DFT results

| Crystal | Case | Theory | Remark | E_ads (negative for stable adsorption) [eV] |
|---|---|---|---|---|
| MoCl5/β-Si3N4(0001) adsorption system with site densities of 6.0 per nm² for NH2 and 6.0 per nm² for NH | non-dissociative adsorption, θ = 0.67 nm⁻² | HSE06-D3//r2SCAN+rVV10 | not checked against measurements; the program warned about an electronic state; the gap nearly closes, so it's sensitive to the cell and method | -1.54 |
| SiH4 on clean Si0.5Ge0.5(100)-p(2×2) with buckled dimers | non-dissociative adsorption, θ = 0.82 nm⁻² | HSE06-D3//r2SCAN+rVV10 | the same calculation in r2SCAN+rVV10 missed its lab check; one random arrangement of the alloy | -0.56 |
| (benzene)(1,3-cyclohexadiene)ruthenium adsorbed on amorphous Si2N2O with 1.7 NH2, 3.4 OH and 3.4 NH per nm² | non-dissociative adsorption, θ = 0.85 nm⁻² | ωB97M-V//r2SCAN+rVV10 | not checked against measurements; one small patch, and a learned potential made the glass; the surface is metastable, as it has a lower form | -1.00 |
| H2S on Si(111) whose top Si atoms each carry one H | non-dissociative adsorption, θ = 0.87 nm⁻² | RPBE-D3//r2SCAN+rVV10 | not checked against measurements | -0.14 |
| NH3 adsorbed at the bare (-111) face of monoclinic HfO2 | non-dissociative adsorption, θ = 0.76 nm⁻² | ωB97M-V//r2SCAN+rVV10 | - | -1.44 |
| CH2F2 adsorbed on α-cristobalite SiO2(101) with a mixed termination of 2.4 trimethylsiloxy and 2.4 OH nm⁻² | non-dissociative adsorption, θ = 0.61 nm⁻² | ωB97M-V//r2SCAN+rVV10 | not checked against measurements; one of several forms of this termination | -0.46 |
| Hf(OiPr)4 adsorbed on TiN(111), with a full layer of O in the places of the next N | non-dissociative adsorption, θ = 0.68 nm⁻² | r2SCAN+rVV10 | not checked against measurements; an idealized termination; counts from the monomer, though the vapour can be largely dimers; at best metastable, as a reacted form is lower in r2SCAN+rVV10; a bond of the surface opens | -2.08 |
| TiCl4 adsorbed on hydroxylated MgO(111), with 13.1 bridging OH per nm² | non-dissociative adsorption, θ = 1.09 nm⁻² | HSE06-D3//r2SCAN+rVV10 | not checked against measurements; a bond of the surface opens | -2.38 |